DFT results

| Compound | Symmetry | System | Theory | Mean radial shift ⟨Δr⟩ of the defect's first neighbours (negative if inward) [Å] | max. displacement of host atoms [Å] |
|---|---|---|---|---|---|
| CsKSb3 | Fmmm | neutral Sb vacancy (8-fold site), 30-atom cell | r2SCAN meta-GGA | 0.173 | 0.176 |
| In6P2AsSb3 | Pmm2 | neutral Sb vacancy (site 3 of 3), 24-atom cell | r2SCAN meta-GGA | -0.226 | 1.205 |
| Cs2UO4 | Cmmm | neutral O vacancy (4-fold site), 28-atom cell | DFT (PBEsol) | 0.185 | 0.294 |
| GaAl4P4As | R3m, No. 160 | neutral Al vacancy defect (v_Al) (site 3 of 4), 70-atom supercell | DFT (PBEsol) | -0.144 | 0.167 |
| Na4AuCoO5 | Cmcm | neutral O vacancy (3-fold site), 44-atom cell | r2SCAN meta-GGA | 0.283 | 0.283 |
| Tl2Cu2SnSe4 | Fmm2, No. 42 | neutral Se vacancy defect (v_Se) (site 1 of 2), 36-atom supercell | r2SCAN meta-GGA | 0.301 | 0.784 |
| Nb2MoCu | P4/mmm, No. 123 | neutral Cu on the Nb site (Cu_Nb), 32-atom supercell | r2SCAN meta-GGA | -0.038 | 0.081 |
| Cd4Zn3S6Se | R3m | neutral Se-on-S antisite (site 1 of 6), 42-atom cell | r2SCAN meta-GGA | 0.086 | 0.112 |